When a (001)-oriented surface of MgBaS2 (Pnma) (t_film = 20.7 Å) is calculated with TASK, the computed E_g is 3.6 eV.

We ran hybrid DFT (HSE06) on a (100)-oriented surface of Ga2PdLaSi (Imm2) (t_film = 4.2 Å) and found that its computed E_g is 0.0 eV.

When a (10-10)-oriented surface of Pd6Ge2S (P-62m) (t_film = 12.0 Å) is calculated with hybrid DFT (HSE06), the computed E_g is 0.0 eV.

We ran DFT (r2SCAN) on a (11-20) film of MgSc2Au4In (about 12 Å thick ({110} on the underlying cubic axes), with Al for the outermost In) and found that its computed E_g is 0.0 eV.